Computed values

Q: What does vdW-DF3-opt1 give for PtTe [No. 166] ([1-100] axis strained by +2.4%, remaining dimensions unchanged)?
A: The N(E) within ~0.2 eV of E_F is 0.474 states/eV per atom and the ⟨v_F⟩ is 7.737 10⁵ m/s.

Q: What does DFT (PBEsol) give for SrMg2PtPb [I4mm]?
A: The N(E) within ~0.2 eV of E_F is 0.600 states/eV per atom, the C11 is 47.38 GPa, the C12 is 52.75 GPa, the C13 is 48.72 GPa, the C33 is 70.50 GPa and the C44 is 22.95 GPa.

Q: What does r2SCAN+rVV10 give for Cu3Ag [I4/mmm] (on the lattice of Cu3In)?
A: The N(E) within ~0.2 eV of E_F is 0.290 states/eV per atom and the ⟨v_F⟩ is 11.30 10⁵ m/s.

Q: What does DFT (PBEsol) give for Sr2CaAl [No. 123]?
A: The N(E) within ~0.2 eV of E_F is 0.858 states/eV per atom, the ⟨v_F⟩ is 3.098 10⁵ m/s, the Voigt–Reuss–Hill shear modulus is 14.14 GPa, the aggregate Young's modulus Y (VRH) is 34.56 GPa, the C11 is 40.31 GPa and the C12 is 8.22 GPa.

Q: What does DFT (PBEsol) give for Ti4ZrN4 [No. 87] (-4.5% biaxial (001) strain at constant perpendicular cell length)?
A: The N(E) within ~0.2 eV of E_F is 0.461 states/eV per atom, the energy relative to the unstrained structure is 94.47 meV/atom and the average in-plane stress (tensile positive) is -34.76 GPa.

Q: What does GAM give for HfPt2Ni [P4/mmm]?
A: The N(E) within ~0.2 eV of E_F is 0.183 states/eV per atom and the ⟨v_F⟩ is 3.475 10⁵ m/s.

Q: What does mBEEF give for Pt3Cu2 [R-3m] (at 16 GPa) (remark: doubtful: the average over energy may be far from the value at the Fermi level itself, and can even change the other way)?
A: The N(E) within ~0.2 eV of E_F is 0.711 states/eV per atom.

Task: estimate the r2SCAN+D3(BJ) result for TaS2 [No. 166] (-1.6% axial strain in the [1-100] direction).
Answer: N(E) within ~0.2 eV of E_F 0.484 states/eV per atom, ⟨v_F⟩ 5.470 10⁵ m/s, energy relative to the unstrained structure 2.576 meV/atom and uniaxial tensile stress (negative in compression) -2.701 GPa

Task: estimate the DFT (PBEsol) result for TiAg5 [No. 123] (at the lattice parameters of HfAg5).
Answer: N(E) within ~0.2 eV of E_F 0.635 states/eV per atom, degree of spin polarisation around E_F 0.38 % and maximum local spin moment 0.746 μ_B

Task: estimate the WC result for CuAg2SnTe4 [I-42m].
Answer: N(E) within ~0.2 eV of E_F 0.480 states/eV per atom

Q: What does HSE06 hybrid DFT give for A15 Nb3Ga?
A: The N(E) within ~0.2 eV of E_F is 1.215 states/eV per atom.

Task: estimate the SCAN+rVV10 result for CdSnSe2 [P4/mmm].
Answer: N(E) within ~0.2 eV of E_F 0.165 states/eV per atom and ⟨v_F⟩ 7.667 10⁵ m/s

Q: What does HSEsol give for NbAl [No. 63]?
A: The N(E) within ~0.2 eV of E_F is 0.223 states/eV per atom and the ⟨v_F⟩ is 5.755 10⁵ m/s.

Q: What does DFT (PBEsol) give for PbGe3Si [No. 44] (+3% axial strain in the [010] direction)?
A: The N(E) within ~0.2 eV of E_F is 0.117 states/eV per atom, the energy relative to the unstrained structure is 4.800 meV/atom and the uniaxial tensile stress (negative in compression) is 1.949 GPa.

Q: What does HSE06 hybrid DFT give for AuMgCu2 [No. 123] (at the lattice parameters of AuAgCu2)?
A: The N(E) within ~0.2 eV of E_F is 0.267 states/eV per atom and the ⟨v_F⟩ is 11.19 10⁵ m/s.

Task: estimate the optPBE-vdW result for BaHgGa2Al [No. 119] (at the lattice parameters of BaZnGa2Al).
Answer: N(E) within ~0.2 eV of E_F 0.308 states/eV per atom

Task: estimate the SOGGA result for B1 CrC (+1.6% (110) biaxial strain).
Answer: N(E) within ~0.2 eV of E_F 1.088 states/eV per atom, ⟨v_F⟩ 2.726 10⁵ m/s, degree of spin polarisation around E_F 40.20 %, maximum local spin moment 0.828 μ_B, energy relative to the unstrained structure 5.393 meV/atom and average in-plane stress (tensile positive) 7.299 GPa

Q: What does r2SCAN meta-GGA give for BaMgAg2Au [No. 44]?
A: The N(E) within ~0.2 eV of E_F is 0.439 states/eV per atom.

Q: What does optB88-vdW give for Sr2Ru4Si2AsP [No. 38] (-2% axial strain in the [010] direction)?
A: The N(E) within ~0.2 eV of E_F is 0.457 states/eV per atom.

Task: estimate the r2SCAN meta-GGA result for MoNiGe2 [No. 99].
Answer: N(E) within ~0.2 eV of E_F 0.665 states/eV per atom, ⟨v_F⟩ 3.557 10⁵ m/s, direction-averaged ω_p 4.388 eV, free-carrier plasma energy in the ab plane 5.155 eV, Drude ħω_p (c-axis component) 2.146 eV and product of resistivity and electron mean free path, averaged over directions 10.80 10⁻¹⁶ Ω m²

Task: estimate the r2SCAN meta-GGA result for Ni6GeAs [P4/mmm].
Answer: N(E) within ~0.2 eV of E_F 0.608 states/eV per atom

Q: What does HSEsol give for TiNbMoCu [No. 216] (-1% (001) biaxial strain)?
A: The N(E) within ~0.2 eV of E_F is 0.736 states/eV per atom, the ⟨v_F⟩ is 4.192 10⁵ m/s, the energy relative to the unstrained structure is 1.653 meV/atom and the average in-plane stress (tensile positive) is -1.952 GPa.

Task: estimate the DFT (PBEsol) result for L12 TaCo3 [Pm-3m] (-0.75% biaxial strain in the (001) plane).
Answer: N(E) within ~0.2 eV of E_F 0.962 states/eV per atom, ⟨v_F⟩ 2.586 10⁵ m/s, energy relative to the unstrained structure 1.723 meV/atom and average in-plane stress (tensile positive) -3.247 GPa

Task: estimate the MS0 result for MnIrPtAl [F-43m].
Answer: N(E) within ~0.2 eV of E_F 0.476 states/eV per atom, ⟨v_F⟩ 4.400 10⁵ m/s, degree of spin polarisation around E_F -21.22 % and maximum local spin moment 3.891 μ_B

Task: estimate the r2SCAN meta-GGA result for BaCu2As2 [P4/nmm].
Answer: N(E) within ~0.2 eV of E_F 0.388 states/eV per atom

Q: What does r2SCAN+rVV10 give for ReRh2 [No. 71]?
A: The N(E) within ~0.2 eV of E_F is 0.821 states/eV per atom and the ⟨v_F⟩ is 4.839 10⁵ m/s.

Q: What does r2SCAN meta-GGA give for D022-Mn3Ga (+2% axial strain in the [001] direction)?
A: The N(E) within ~0.2 eV of E_F is 0.534 states/eV per atom, the ⟨v_F⟩ is 3.372 10⁵ m/s, the degree of spin polarisation around E_F is -66.33 %, the maximum local spin moment is 3.818 μ_B, the energy relative to the unstrained structure is 1.948 meV/atom and the uniaxial tensile stress (negative in compression) is 2.454 GPa.
In the lab, unstrained Mn3Ga (D0_22, I4/mmm) shows an ordered moment of 3.29 μB (for Mn, 2b site, total magnitude, tilted 21 deg from c-axis, neutron diffraction).

Q: What does LDA (VWN) give for Ti2PtAu [P4/mmm]?
A: The N(E) within ~0.2 eV of E_F is 1.066 states/eV per atom and the ⟨v_F⟩ is 3.861 10⁵ m/s.

Task: estimate the DFT (PBEsol) result for Hf4CuGeC2 [P-6m2] (remark: doubtful: the average over energy may be far from the value at the Fermi level itself, and can even change the other way).
Answer: N(E) within ~0.2 eV of E_F 0.481 states/eV per atom

Q: What does PBEsol+SOC give for Sc2MnIr2Sn [No. 164]?
A: The N(E) within ~0.2 eV of E_F is 0.590 states/eV per atom, the maximum local spin moment is 3.581 μ_B and the maximum absolute local orbital moment is 0.020 μ_B.

Q: What does mTASK give for Cu5Bi [No. 12]?
A: The N(E) within ~0.2 eV of E_F is 0.257 states/eV per atom.

Task: estimate the vdW-DF2 result for RuPt3 [No. 65].
Answer: N(E) within ~0.2 eV of E_F 1.877 states/eV per atom and ⟨v_F⟩ 2.673 10⁵ m/s